DFT results

r2SCAN run on SiC (space group F4̄3m), antiphase boundary with (110) as its boundary plane, with in-plane displacement from the ideal configuration, n-type, carrier density 10×10²⁰ cm⁻³ finished: expansion normal to the fault plane = 0.093 Å
r2SCAN run on AlN (space group P6₃mc), I1-type BSF on (0001) finished: expansion normal to the fault plane = 0.035 Å, fault-induced potential step ΔV (electron potential energy), crossing towards the cation face = -0.292 eV